According to r²SCAN+rVV10, the (201) surface of Tl2CO3 (C2/m) (terminated by Tl over O) has a tensile surface stress τ averaged over in-plane directions of 0.1 N/m.

According to r²SCAN with HSE06 band edges, a vacancy on the B sublattice (VB) in HoMoB4 (Pbam) (Wyckoff site 4h, x = 0.21, y = 0.81, z = 0.5, growth conditions giving the lowest defect formation energy) (remark: further charges may be stable) has a midgap formation energy of 2.23 eV.

According to DFT-HSE06, the (001) surface of C3H4KN7O (P21) (terminated by H over HNO, from the bulk band edges) has an E_vac − E_CBM of 1.82 eV.

According to r²SCAN+U, LuVO3 (Pnma) has a formation energy of -3.25 eV per atom.

At the r²SCAN+rVV10 with HSE06 band edges level, a Br-on-Se substitution (BrSe) in RbBSe3 (P21/c) (4e Wyckoff site, (x, y, z) = (0.04, 0.69, 0.86)) shows a N_unpaired (q = +1) of 0.00, a N_unpaired (q = 0) of 1 and a N_unpaired (q = -1) of 0.00.

According to r²SCAN with HSE06 band edges, As on Se's site in PdSe (P42/mbc) (site 16i at 0.11 0.82 0.22, in the growth that favours it most) has a formation energy at the VBM for charge state +1 of 0.35 eV and a formation energy at the VBM for charge state -1 of 1.41 eV.

At the DFT-r2SCAN level, the (100) surface of ZrIn (P4/mmm) (terminated by half a layer of In over Zr) shows a surface relaxation Δz of the outer In atoms (relative to the slab center, outward positive) of -0.09 Å.

At the DFT-r2SCAN level, the (100) surface of Ca2P2S6 (P21/c) (ending in S over S and Ca) shows a surface formation energy of 0.28 J m-2.